Task: estimate the PBE0@PBE result for the (001) surface of rock-salt KCl (Fm-3m) (15.6 Å film).
Answer: calculated E_g^dir 7.050 eV
In the lab, bulk KCl (rock-salt, Fm-3m) shows a band gap of 8.5 eV (approximate).

Task: estimate the rev-vdW-DF2 result for a sheet of rhombohedral Sb2Se3 (R-3m) (3 layers).
Answer: electron affinity 5.17 eV
Measurements on Sb2Se3 (Pnma) find an electron affinity of 4.15 eV.